Bi2MnTeO14Se2 in P-31c, no. 163, (0001)-oriented surface by HSE06, as a correction to r²SCAN+rVV10 => IP (HSE06) 10.34 eV, depth of the HSE06 conduction band edge below the vacuum level at the most stable surface 7.23 eV
Rb3CuO2 in P41212, (102) surface by HSE06, as a correction to r²SCAN+rVV10 (remark: about 0.5 eV less on a face of like energy) => IP (HSE06) 2.08 eV, depth of the HSE06 conduction band edge below the vacuum level at the most stable surface -1.00 eV
Ba2AsF in R-3m, no. 166, (0001)-oriented surface by HSE06, as a correction to r²SCAN+rVV10 => IP (HSE06) 2.64 eV, depth of the HSE06 conduction band edge below the vacuum level at the most stable surface 1.01 eV
ScBiO4 in P2/c, no. 13, (11-1)-oriented surface by HSE06, as a correction to r²SCAN+rVV10 (remark: a learned potential puts a cut that couldn't be used 0.09 J/m² lower) => IP (HSE06) 8.47 eV, depth of the HSE06 conduction band edge below the vacuum level at the most stable surface 5.76 eV
RhZnF7 in Imma, no. 74, (001)-oriented surface by HSE06, as a correction to r²SCAN => IP (HSE06) 11.27 eV, HSE06 electron affinity 9.25 eV
AuLiF6 in R-3, no. 148, (01-12)-oriented surface by HSE06, with the vacuum from r²SCAN+rVV10 => IP (HSE06) 11.25 eV, depth of the HSE06 conduction band edge below the vacuum level at the most stable surface 6.98 eV
Mg10ZnO11HF in R3m, no. 160, (0001)-oriented surface, against: CdTe by HSE06, as a correction to r²SCAN+rVV10 (remark: from the mean of two unlike faces) => IP (HSE06) 8.22 eV, HSE06 electron affinity 3.80 eV
In2YLi3S6 in C2/m, no. 12, (131)-oriented surface, against: water by HSE06, as a correction to r²SCAN+rVV10 (remark: about 1.0 eV less on a face of like energy) => IP (HSE06) 6.00 eV, HSE06 electron affinity 3.12 eV
scheelite-type LaAsO4, (001)-oriented surface, against: GaN by HSE06, as a correction to r²SCAN => IP (HSE06) 8.26 eV, HSE06 electron affinity 1.91 eV
VLi2F6 in P-1, no. 2, (001)-oriented surface by HSE06, as a correction to r²SCAN+rVV10 => IP (HSE06) 9.54 eV, depth of the HSE06 conduction band edge below the vacuum level at the most stable surface 6.78 eV
Bi2O8Se2 in P2_1/c, no. 14, (001)-oriented surface by HSE06, as a correction to r²SCAN+rVV10 => IP (HSE06) 9.43 eV, HSE06 electron affinity 5.26 eV
CsKLiCuTe2 in P-4m2, (001) surface by HSE06, as a correction to r²SCAN+rVV10 => IP (HSE06) 1.69 eV, depth of the HSE06 conduction band edge below the vacuum level at the most stable surface -0.24 eV
K2AlAsS in Pbam, (010) surface by HSE06, as a correction to r²SCAN+rVV10 => IP (HSE06) 3.13 eV, depth of the HSE06 conduction band edge below the vacuum level at the most stable surface 0.49 eV
SnRbBr3 in Pnma, no. 62, (010)-oriented surface, against: TiO2 by HSE06, as a correction to r²SCAN+rVV10 => IP (HSE06) 4.55 eV, HSE06 electron affinity 3.00 eV
Nb2W2O11 in C2/m, (001) surface by HSE06, as a correction to r²SCAN+rVV10 => IP (HSE06) 9.88 eV, depth of the HSE06 conduction band edge below the vacuum level at the most stable surface 6.63 eV
WNb2Ag2O8F2 in Pc, no. 7, (100)-oriented surface by HSE06, with the vacuum from r²SCAN => IP (HSE06) 9.31 eV, HSE06 electron affinity 6.55 eV